{"compound": "hydrolytic Si–O bond scission in water for the SiH(OH)2–OSiH3 cluster model of hydrogen silsesquioxane (HSQ)", "system": "3 additional explicit water molecules, pure water, associative mechanism", "method": "ωB97M-V/SMD//B3LYP-D4", "remark": "this method missed its lab check", "ΔG‡ component at 25 °C from the electronic energy in vacuum [kJ/mol]": 13.0, "implicit solvation contribution to the free energy barrier at 25 °C [kJ/mol]": 8.1, "ΔZPE‡ at 25 °C [kJ/mol]": 12.8, "thermal enthalpy contribution to ΔG‡ at 25 °C [kJ/mol]": -5.0, "−TΔS‡ at 25 °C [kJ/mol]": 54.0}
{"compound": "the aqueous cleavage of the Ga-As bond of GaCl2(H2O)-AsH2 (a cluster model of GaAs) by H3PO4", "system": "3 further explicit waters, etchant at 1 mol/L, a path on which the metal first binds the new group", "method": "ωB97M-V/SMD//B3LYP-D4", "remark": "this method missed its lab check; the metal has fewer neighbors than in many solids, so may react far more easily than its film; the metal may hold too few waters; ωB97M-V's barriers on metals are below measured ones", "ΔG‡ component at 25 °C from the electronic energy in vacuum [kJ/mol]": 85.9, "implicit solvation contribution to the free energy barrier at 25 °C [kJ/mol]": -25.2, "ΔZPE‡ at 25 °C [kJ/mol]": -5.6, "thermal enthalpy contribution to ΔG‡ at 25 °C [kJ/mol]": -2.7, "−TΔS‡ at 25 °C [kJ/mol]": 5.9}
{"compound": "F⁻-promoted hydrolytic cleavage of the Si–N bond of Si(NH2)3-NH2 (a cluster representing silicon nitride) in water", "system": "with 3 extra explicit water molecules and 1 M etchant, via an associative route", "method": "ωB97M-V/SMD//B3LYP-D4", "remark": "this method missed its lab check; ωB97M-V's Si-N barriers are far below those from measured etch rates", "ΔG‡ component at 25 °C from the electronic energy in vacuum [kJ/mol]": 64.6, "implicit solvation contribution to the free energy barrier at 25 °C [kJ/mol]": -39.7, "ΔZPE‡ at 25 °C [kJ/mol]": 11.4, "thermal enthalpy contribution to ΔG‡ at 25 °C [kJ/mol]": -4.4, "−TΔS‡ at 25 °C [kJ/mol]": 61.2}
{"compound": "joint attack of aqueous HF and H3O⁺ on cluster-modeled low-k organosilicate (Si(CH3)(OH)2-OH) with Si-O bond rupture", "system": "3 more waters included explicitly, 1 mol dm⁻³ etchant with its components already associated, proceeds associatively", "method": "ωB97M-V/SMD//B3LYP-D4", "remark": "this method missed its lab check", "ΔG‡ component at 25 °C from the electronic energy in vacuum [kJ/mol]": -51.0, "implicit solvation contribution to the free energy barrier at 25 °C [kJ/mol]": 47.2, "ΔZPE‡ at 25 °C [kJ/mol]": 13.4, "thermal enthalpy contribution to ΔG‡ at 25 °C [kJ/mol]": -2.8, "−TΔS‡ at 25 °C [kJ/mol]": 58.1}
{"compound": "H3O⁺-assisted cleavage of the Si–N bond by HF in water for the Si(CH3)3-NHSiH3 cluster model of SiCN", "system": "with 3 extra waters treated explicitly, 1 mol L⁻¹ preassembled etchant, direct pathway involving no adduct", "method": "ωB97M-V/SMD//B3LYP-D4", "remark": "this method missed its lab check; ωB97M-V's Si-N barriers are far below those from measured etch rates", "ΔG‡ component at 25 °C from the electronic energy in vacuum [kJ/mol]": 46.7, "implicit solvation contribution to the free energy barrier at 25 °C [kJ/mol]": -24.5, "ΔZPE‡ at 25 °C [kJ/mol]": 3.2, "thermal enthalpy contribution to ΔG‡ at 25 °C [kJ/mol]": -2.8, "−TΔS‡ at 25 °C [kJ/mol]": 4.6}
{"compound": "Si–O bond cleavage in Si(OH)3-OSi(OH)3 (a cluster model of SiO2) by H3PO4 in aqueous solution", "system": "with 3 extra explicit water molecules and 1 M etchant, via an associative route", "method": "ωB97M-V/SMD//B3LYP-D4", "remark": "this method missed its lab check", "ΔG‡ component at 25 °C from the electronic energy in vacuum [kJ/mol]": -73.1, "implicit solvation contribution to the free energy barrier at 25 °C [kJ/mol]": 69.4, "ΔZPE‡ at 25 °C [kJ/mol]": 15.0, "thermal enthalpy contribution to ΔG‡ at 25 °C [kJ/mol]": -4.8, "−TΔS‡ at 25 °C [kJ/mol]": 68.1}
{"compound": "the aqueous cleavage of the Ge-Ge bond of Ge(OGeH3)3-GeH3 (a cluster model of germanium under its native oxide) by water", "system": "3 further explicit waters, in pure water, associative path", "method": "ωB97M-V/SMD//B3LYP-D4", "remark": "this method missed its lab check; ωB97M-V's barriers for Ge and SiGe are far above those from measured etch rates", "ΔG‡ component at 25 °C from the electronic energy in vacuum [kJ/mol]": 135.2, "implicit solvation contribution to the free energy barrier at 25 °C [kJ/mol]": -35.6, "ΔZPE‡ at 25 °C [kJ/mol]": 4.1, "thermal enthalpy contribution to ΔG‡ at 25 °C [kJ/mol]": -4.2, "−TΔS‡ at 25 °C [kJ/mol]": 55.9}
{"compound": "the aqueous cleavage of the Si-O bond of Si(CH3)3-OSiH3 (a cluster model of a low-k organosilicate) by HF with H3O⁺", "system": "3 further explicit waters, etchant at 1 mol/L, its parts already together, direct path with no adduct", "method": "ωB97M-V/SMD//B3LYP-D4", "remark": "this method missed its lab check", "ΔG‡ component at 25 °C from the electronic energy in vacuum [kJ/mol]": -26.2, "implicit solvation contribution to the free energy barrier at 25 °C [kJ/mol]": 47.3, "ΔZPE‡ at 25 °C [kJ/mol]": 5.6, "thermal enthalpy contribution to ΔG‡ at 25 °C [kJ/mol]": 1.7, "−TΔS‡ at 25 °C [kJ/mol]": 51.0}